DFT results

Crystal	Space group	System	Theory	Work function φ [eV]
orthorhombic La2AcBC2N(201) surface	Cmcm	-	DFT-r2SCAN	1.9
hexagonal Th5Bi3(21-31) surface	P63/mcm	-	r²SCAN+rVV10	3.4
hexagonal CsMo3Se3(31-40) surface	P63/m	-	r²SCAN+rVV10	3.1
tetragonal BaFeO3(101) surface	I4/mmm	-	DFT-r2SCAN	5.0
LaRu	Cmcm	(010) surface	DFT-r2SCAN	2.7
MgIr3Ge2	Pnma	(001) surface	DFT-r2SCAN	4.4
orthorhombic Zr3WRe5(010) surface	Cmcm	-	DFT-r2SCAN	3.8
cubic HfGe53(110) surface	F-43m	-	DFT-r2SCAN	4.9
NiCuBe2	Fm-3m	(110) surface, no spin	DFT-r2SCAN	5.1
rhombohedral Ti3Co4Ga(0001) surface	R-3m	-	DFT-r2SCAN	4.6
orthorhombic ZrZnSi(101) surface	Pnma	-	DFT-r2SCAN	4.7
orthorhombic Sc5Ru4Ga(010) surface	Cmmm	-	DFT-r2SCAN	3.0
TiAl3-type TaPt3(116) surface	-	-	DFT-r2SCAN	4.8
tetragonal CrTi2N3(110) surface	I4/mmm	-	DFT-r2SCAN	3.2
tetragonal Ba2Sc3Sn2O2(116) surface	I4/mmm	-	DFT-r2SCAN	3.1
tetragonal Rh2InGa(001) surface	P4/mmm	-	r²SCAN+rVV10	3.9